DFT results

compound, space group, case, functional, remark, cleavage energy [J/m2]
Zn2GeP2Cl2, C2, "sheet, number of layers: 2", PBE+D3(BJ), -, 0.48
1T-HfSe2, -, "sheet, number of layers: 3", LDA, -, 0.24
β-GaS, P63/mmc, "sheet, 3 layers", PET-OMat-S+D3(BJ) (machine-learned potential), -, 0.30
InGaSe2, R3m, "sheet, 1 layer", PBE+D3(BJ), -, 0.31
2H-WSSe, P6_3mc, "sheet, number of layers: 4", r2SCAN+D3(BJ), -, 0.56
Sn4SSe7, Pm, "sheet, 2 layers", PBE+D3(BJ), -, 0.38
InSe, R3m, "sheet, number of layers: 3", PET-MAD-S 1.6+D3(BJ) (machine-learned potential), -, 0.30
gamma-GaSe, R3m, "sheet, 2 layers", rVV10, -, 0.32
W2S3Se, P21/m, "sheet, 2 layers", PET-MAD-S 1.6+D3(BJ) (machine-learned potential), -, 0.49
GeSb2S2Te2, R3m, "sheet, 1L", rVV10, -, 0.66
MoSeTe, Cm, "sheet, 1L", LDA, doubtful: it includes the strain energy of another functional's geometry, 0.18
Cd2AsPSe6, R3, "sheet, 2 layers", MACE-MPA-0+D3(BJ) (machine-learned potential), -, 0.35
LiAuI4, P21/c, "sheet, 1 layer", r2SCAN+D3(BJ), -, 0.23
BiSbTe3, P21/m, "sheet, 1 layer", PBE+D3(BJ), -, 0.46
In2SeS, R3m, "sheet, 1L", SevenNet-0+D3(BJ) (machine-learned potential), -, 0.30
MnBi2Se2Te2, R-3m, "sheet, 1L", MACE-MPA-0+D3(BJ) (machine-learned potential), -, 0.49
HfTiS2Se2, Cm, "sheet, 1 layer", PBE+D3(BJ), -, 0.46
Ga2TeSe, P6_3mc, "sheet, number of layers: 2", r2SCAN+D3(BJ), -, 0.27
α-GeSe, Pnma, "sheet, number of layers: 2", LDA, -, 0.44
NbSe2, P6_3/mmc, "sheet, number of layers: 3", PBE+D3(BJ), doubtful, 0.69
Hf2TiS6, C2/m, "sheet, 2 layers", PET-MAD-S 1.6+D3(BJ) (machine-learned potential), -, 0.41
Zn2PBr, P3m1, "sheet, 3 layers", PET-MAD-S 1.6+D3(BJ) (machine-learned potential), -, 0.32
alpha-GaTe, -, "sheet, number of layers: 2", SevenNet-0+D3(BJ) (machine-learned potential), -, 0.32
tetragonal BiOI, -, "sheet, number of layers: 2", revPBE+D3(BJ), -, 0.51
WMoO6, Pm, "sheet, number of layers: 2", rev-vdW-DF2, -, 0.32
TaSe2, P63/mmc, "sheet, 4 layers", optB88-vdW, -, 0.42
HfSSe, P3m1, "sheet, 1 layer", PET-MAD-S 1.6+D3(BJ) (machine-learned potential), -, 0.34
LaZrBr2, R3m, "sheet, number of layers: 2", PBE+D3(BJ), -, 0.34
Janus SnSSe, -, "sheet, number of layers: 3", PBE+D3(BJ), -, 0.36
beta-MoTe2, -, "sheet, 1L", PBE+D3(BJ), -, 0.58
SnMoS4, Pmmn, "sheet, number of layers: 2", LDA, -, 0.35
ZrSnS4, P2/m, "sheet, 1L", rev-vdW-DF2, -, 0.30